* rhombohedral ordered AlP0.75Sb0.25 in R3m, uniaxial [0001] strain of +1.2%: r²SCAN total energy per atom referenced to zero strain 1.465 meV atom⁻¹, uniaxial stress (tension positive) 1.738 GPa